DFT results

We ran r²SCAN on LiMg2Al3Te7 [No. 5] and found that its magnetization M is 0.00 Bohr magnetons per atom.
When SrI2 [P42/mnm] is calculated with HSE, the magnetization M is 0.00 Bohr magnetons per atom.